DFT results

With DFT-r2SCAN, we obtain for Al2O3 (alumina) [R-3c] (corundum prototype, shear system (01-12)[01-1-1], all other strains free to relax) an interatomic distance of the most elongated Al-O neighbor pair at 17.5% applied shear strain of 1.935 Å, an interatomic distance of the most elongated Al-O neighbor pair at 21% applied shear strain of 1.954 Å, an interatomic distance of the most elongated Al-O neighbor pair at 24.5% applied shear strain of 1.979 Å and an interatomic distance of the most elongated Al-O neighbor pair at 28% applied shear strain of 2.030 Å.
Calculations on zinc blende Al0.83Sc0.17N with La on 8.33% of the cation sites (stress-free, one quasi-random Al36Sc8La4N48 cell) with r2SCAN+rVV10 yield a cell volume divided by the number of cation sites of 23.43 Å^3.
Calculations on the reaction Al(CH3)2Cl* → Al(CH3)Cl* + CH3* on Al-terminated θ-CuAl2(001) precovered with 15.7 Al per nm² (1.46 nm² cell) with RPBE//rev-vdW-DF2 yield an energy barrier for the surface reaction from the adsorbed initial state of 0.03 eV, a saddle-point energy with respect to the gaseous reactant of -0.28 eV and a change in transition-state energy from the clean surface, with both energies relative to the gas of -0.15 eV.
With DFT-HSE06, we obtain for a V_O–2F complex near the a-SiO2/a-InGaZnO4 interface in model 2 (within non-crystalline SiO2, 1.8 Å from interface no. 2) (remark: one site in one model; shallow levels aren't counted) a most stable charge state over the full E_F range of the a-InGaZnO4 bandgap of 0.00 e.
Calculations on outward diffusion of B at the Si-terminated CoSi2(111) surface (2.0 B atoms/nm², from its most stable site up to 2.58 Å deep to that on the surface) with rev-vdW-DF2 + harmonic transition-state theory (remark: not checked against measurements; the thin clean slab is slightly more stable with its upper planes slid; metastable, as a structure with a displaced host atom lies over 1 eV lower) yield a common logarithm of the first-order rate constant (s⁻¹) at 200 °C of 9.2, a common logarithm of the first-order rate constant (s⁻¹) at 300 °C of 9.8 and a common logarithm of the first-order rate constant (s⁻¹) at 400 °C of 10.3.
With RPBE//rev-vdW-DF2, we obtain for the reaction RuO4* → RuO3* + O* on Ru(10-15) (remark: it probably has a faster way to split) an energy barrier for the surface reaction from the adsorbed initial state of 0.09 eV and a saddle-point energy with respect to the gaseous reactant of -4.57 eV.
Calculations on the gas-phase dissociative electron attachment e⁻ + GaMe2(SMe) → GaMe2⁻ + SMe with r2SCAN-D4//ωB97X-D3(BJ) (remark: not checked against measurements) yield an E_th (thermochemical, 0 K) of 2.60 eV.
With r2SCAN+rVV10, we obtain for a freestanding HfO2 membrane with (001) faces and 8 cation layers, derived from the antipolar orthorhombic Pbca polymorph (Miller indices referred to a 10.0 × 5.2 × 5.0 Å cell, clean surface) (remark: not checked against measurements; the k-mesh can miss a band edge) an average bulk-based EA of the two surfaces of 2.96 eV.
Calculations on MoHCp2 adsorbed on Si-terminated hexagonal MoSi2(10-11) with rev-vdW-DF2 (remark: the surface itself rearranges) yield a max. Mo-C bond length (adsorbate) of 2.51 Å and a Mo–H bond length in the adsorbate of 1.78 Å.
Calculations on the gas-phase ion-pair formation e⁻ + n-C3F7OCH3 → n-C3F7⁻ + OCH3⁺ (rearranged) + e⁻ (parent molecule: heptafluoropropyl methyl ether) with r2SCAN-D4//ωB97X-D3(BJ) (remark: not checked against measurements) yield an E_th (thermochemical, 0 K) of 9.62 eV.
Calculations on a zirconium-on-aluminum antisite defect (Zr_Al) in Al3Zr (zirconium trialuminide) [I4/mmm] (4d Wyckoff site of Al, ZrAl3 structure type, Pearson symbol tI16) with LAK + defect scattering theory (remark: not checked against measurements) yield a Δρ_0,avg/c in the dilute limit of 39.3 μΩ cm per at.%.
With RPBE on rescaled r2SCAN geometries, we obtain for a pair of O atoms occupying interstitial sites in Al (aluminum) [Fm-3m] (108-site supercell, pair separation 2.68 Å, 1 common host neighbor, each O coordinated by 4 Al) (remark: not checked against measurements; takes r2SCAN's k-mesh correction, which is too large for this functional) a binding energy (positive for attraction) of 0.282 eV.